Task: estimate the r2SCAN result for Cu2MnFeS4 [P1] (remark: the magnetic order is undecided).
Answer: maximum magnetic moment on an individual atom 3.97 μ_B, volume magnetization μ0M 0.05 T, magnitude of the spin polarisation P at the Fermi energy 17 % and energy of the lowest non-ferromagnetic order relative to the ferromagnetic state -117 meV per magnetic atom

Task: estimate the r2SCAN result for CsCl-type TiCo.
Answer: maximum magnetic moment on an individual atom 1.41 μ_B, volume magnetization μ0M 0.39 T, magnitude of the spin polarisation P at the Fermi energy 66 % and energy of the lowest non-ferromagnetic order relative to the ferromagnetic state 84 meV per magnetic atom

Task: estimate the r²SCAN+U result for Cr3F7 [P-1, #2].
Answer: maximum magnetic moment on an individual atom 2.95 μ_B, volume magnetization μ0M 0.00 T and energy of the lowest non-ferromagnetic order relative to the ferromagnetic state -33 meV per magnetic atom

Task: estimate the r2SCAN result for Ba3BiCrO3 [P63/m, #176].
Answer: maximum magnetic moment on an individual atom 2.27 μ_B, volume magnetization μ0M 0.00 T and energy of the lowest non-ferromagnetic order relative to the ferromagnetic state -243 meV per magnetic atom

Task: estimate the PBE result for Lu2Mn3Fe [C2/m, #12].
Answer: maximum magnetic moment on an individual atom 2.05 μ_B, volume magnetization μ0M 0.39 T, magnitude of the spin polarisation P at the Fermi energy 19 % and energy of the lowest non-ferromagnetic order relative to the ferromagnetic state -40 meV per magnetic atom

Task: estimate the r²SCAN+U result for NaCrF4 [P21/c, #14].
Answer: maximum magnetic moment on an individual atom 2.35 μ_B, volume magnetization μ0M 0.00 T and energy of the lowest non-ferromagnetic order relative to the ferromagnetic state -3 meV per magnetic atom

Q: What does r2SCAN give for LaAcTi2O6 [Imm2, #44] (remark: the magnetic order is undecided)?
A: The maximum magnetic moment on an individual atom is 0.63 μ_B, the volume magnetization μ0M is 0.18 T, the magnitude of the spin polarisation P at the Fermi energy is 98 % and the energy of the lowest non-ferromagnetic order relative to the ferromagnetic state is 4 meV per magnetic atom.

Task: estimate the r2SCAN result for BaNi2F6 [Fm-3m, #225].
Answer: maximum magnetic moment on an individual atom 1.68 μ_B, volume magnetization μ0M 0.00 T and energy of the lowest non-ferromagnetic order relative to the ferromagnetic state -118.2 meV per magnetic atom

Task: estimate the r²SCAN+U result for CoFe4AlO8 [P-1, #2].
Answer: maximum magnetic moment on an individual atom 3.92 μ_B, volume magnetization μ0M 0.16 T and energy of the lowest non-ferromagnetic order relative to the ferromagnetic state -166 meV per magnetic atom

Q: What does PBE give for CrCoGe [P-62m, #189]?
A: The maximum magnetic moment on an individual atom is 2.54 μ_B, the volume magnetization μ0M is 0.29 T, the magnitude of the spin polarisation P at the Fermi energy is 19 % and the energy of the lowest non-ferromagnetic order relative to the ferromagnetic state is -79.8 meV per magnetic atom.

Task: estimate the r²SCAN+U result for GdFe3(BO3)4 [R32, #155].
Answer: maximum magnetic moment on an individual atom 6.90 μ_B, volume magnetization μ0M 0.00 T and energy of the lowest non-ferromagnetic order relative to the ferromagnetic state -16 meV per magnetic atom

Q: What does r2SCAN give for BaMn4GeSe3 [Amm2, #38]?
A: The maximum magnetic moment on an individual atom is 3.96 μ_B, the volume magnetization μ0M is 0.00 T and the energy of the lowest non-ferromagnetic order relative to the ferromagnetic state is -420 meV per magnetic atom.